{"compound": "tetragonal Al₄GaY₅(110) slab", "space_group": "P4/mmm", "system": "10.1 Å thick", "method": "r2SCAN meta-GGA", "mean distance to the nearest neighbour [Å]": 3.088, "distance between the film's outermost nuclei [Å]": 8.150, "shortest distance between two atoms [Å]": 3.049}
{"compound": "hexagonal AlCuMg₂(0001) slab", "space_group": "P6₃/mmc", "system": "12.6 Å thick", "method": "r2SCAN meta-GGA", "mean distance to the nearest neighbour [Å]": 2.653, "distance between the film's outermost nuclei [Å]": 11.16, "shortest distance between two atoms [Å]": 2.516}
{"compound": "tetragonal Co₈Fe(100) slab", "space_group": "I4/mmm", "system": "3.7 Å thick", "method": "DFT (PBEsol)", "mean distance to the nearest neighbour [Å]": 2.304, "distance between the film's outermost nuclei [Å]": 2.259, "shortest distance between two atoms [Å]": 2.247}
{"compound": "rhombohedral VCl₃", "space_group": "R-3", "system": "atomically thin sheet, 2 ML", "method": "rev-vdW-DF2", "mean distance to the nearest neighbour [Å]": 2.368, "height between the outermost atoms [Å]": 8.494, "mean spacing of the layers [Å]": 5.767}
{"compound": "GeSbTe", "space_group": "Pnna", "system": "sheet, 2 layers", "method": "r²SCAN+D3(BJ)", "mean distance to the nearest neighbour [Å]": 2.606, "height between the outermost atoms [Å]": 10.01, "mean spacing of the layers [Å]": 6.376}
{"compound": "SnGaMn", "system": "(001) thin film, thickness ≈ 12 Å, Ge substituted for the outermost Sn", "method": "DFT (PBEsol)", "mean distance to the nearest neighbour [Å]": 2.618, "height between the outermost atoms [Å]": 9.572, "distance from a replaced site to the nearest atom of the rest of the film [Å]": 2.645}
{"compound": "rhombohedral AlLuMgO₄(11-20) slab", "space_group": "R3m", "system": "6.7 Å thick", "method": "HSE06 hybrid DFT", "mean distance to the nearest neighbour [Å]": 1.898, "distance between the film's outermost nuclei [Å]": 5.229, "shortest distance between two atoms [Å]": 1.747}
{"compound": "orthorhombic AgBa₂(010) slab", "space_group": "Pnma", "system": "7.1 Å thick", "method": "r2SCAN meta-GGA", "mean distance to the nearest neighbour [Å]": 3.225, "distance between the film's outermost nuclei [Å]": 5.022, "shortest distance between two atoms [Å]": 2.893}
{"compound": "orthorhombic In₂Ba₃Ge₂(010) slab", "space_group": "Immm", "system": "10.1 Å thick", "method": "r2SCAN meta-GGA", "mean distance to the nearest neighbour [Å]": 3.009, "distance between the film's outermost nuclei [Å]": 8.292, "shortest distance between two atoms [Å]": 2.690}
{"compound": "WRu3", "space_group": "I4/mmm", "system": "(100) surface, 9.5 Å film", "method": "r2SCAN meta-GGA", "mean distance to the nearest neighbour [Å]": 2.619, "distance between the film's outermost nuclei [Å]": 7.562, "shortest distance between two atoms [Å]": 2.574}
{"compound": "tetragonal RhIrBaSi₂(100) slab", "space_group": "I-4m2", "system": "8.2 Å thick", "method": "r2SCAN meta-GGA", "mean distance to the nearest neighbour [Å]": 2.533, "distance between the film's outermost nuclei [Å]": 6.801, "shortest distance between two atoms [Å]": 2.268}
{"compound": "hexagonal PbAgLa(11-20) slab", "space_group": "P6₃mc", "system": "9.7 Å thick", "method": "r2SCAN meta-GGA", "mean distance to the nearest neighbour [Å]": 2.943, "distance between the film's outermost nuclei [Å]": 7.696, "shortest distance between two atoms [Å]": 2.865}
{"compound": "tetragonal AuZr₄As(101) slab", "space_group": "P4/mcc", "system": "6.3 Å thick", "method": "r2SCAN meta-GGA", "mean distance to the nearest neighbour [Å]": 2.745, "distance between the film's outermost nuclei [Å]": 4.772, "shortest distance between two atoms [Å]": 2.649}
{"compound": "tetragonal ZnPt₂MgSr(100) slab", "space_group": "I-4m2", "system": "4.2 Å thick", "method": "r2SCAN meta-GGA", "mean distance to the nearest neighbour [Å]": 2.620, "distance between the film's outermost nuclei [Å]": 3.002, "shortest distance between two atoms [Å]": 2.465}
{"compound": "orthorhombic Mo₂N(100) slab", "space_group": "Pmmn", "system": "4.3 Å thick", "method": "r2SCAN meta-GGA", "mean distance to the nearest neighbour [Å]": 2.090, "distance between the film's outermost nuclei [Å]": 3.146, "shortest distance between two atoms [Å]": 2.030}
{"compound": "MgHg2ZnS4", "space_group": "R3m", "system": "(11-20) surface, 4.0 Å film", "method": "HSE06 hybrid DFT", "mean distance to the nearest neighbour [Å]": 2.313, "distance between the film's outermost nuclei [Å]": 2.557, "shortest distance between two atoms [Å]": 2.202}
{"compound": "Cd4HgS2Se3", "space_group": "R3m", "system": "(11-20) surface, 6.4 Å film", "method": "r2SCAN meta-GGA", "mean distance to the nearest neighbour [Å]": 2.542, "distance between the film's outermost nuclei [Å]": 4.804, "shortest distance between two atoms [Å]": 2.470}
{"compound": "monoclinic HfTe₅", "space_group": "Cm", "system": "atomically thin sheet, 2 ML", "method": "HSE06+D3", "mean distance to the nearest neighbour [Å]": 2.886, "height between the outermost atoms [Å]": 11.15, "mean spacing of the layers [Å]": 7.141}
{"compound": "Al₃Ti₂", "system": "(100) thin film, ~8 Å slab cut parallel to {110} of the cubic parent structure, with Si occupying the outermost Al sites", "method": "DFT (PBEsol)", "mean distance to the nearest neighbour [Å]": 2.612, "height between the outermost atoms [Å]": 6.693, "distance from a replaced site to the nearest atom of the rest of the film [Å]": 2.519}
{"compound": "orthorhombic Fr₅Br₄I(100) slab", "space_group": "Immm", "system": "5.2 Å thick", "method": "HSE06 hybrid DFT", "mean distance to the nearest neighbour [Å]": 3.537, "distance between the film's outermost nuclei [Å]": 2.824, "shortest distance between two atoms [Å]": 3.495}
{"compound": "monoclinic Pt₂HfS₃Se₃", "space_group": "Cm", "system": "atomically thin sheet, 2 ML", "method": "HSE06+D3", "mean distance to the nearest neighbour [Å]": 2.444, "height between the outermost atoms [Å]": 9.357, "mean spacing of the layers [Å]": 5.894}
{"compound": "orthorhombic Au₂PdTi(001) slab", "space_group": "Pmmn", "system": "9.9 Å thick", "method": "r2SCAN meta-GGA", "mean distance to the nearest neighbour [Å]": 2.726, "distance between the film's outermost nuclei [Å]": 8.239, "shortest distance between two atoms [Å]": 2.701}
{"compound": "TaRh3", "system": "(111) film, about 11 Å thick, with Zn for the outermost Rh", "method": "DFT (PBEsol)", "mean distance to the nearest neighbour [Å]": 2.595, "height between the outermost atoms [Å]": 9.102, "distance from a replaced site to the nearest atom of the rest of the film [Å]": 2.742}
{"compound": "tetragonal TaNiO₄(100) slab", "space_group": "I4₁md", "system": "9.8 Å thick", "method": "HSE06 hybrid DFT", "mean distance to the nearest neighbour [Å]": 1.874, "distance between the film's outermost nuclei [Å]": 9.040, "shortest distance between two atoms [Å]": 1.824}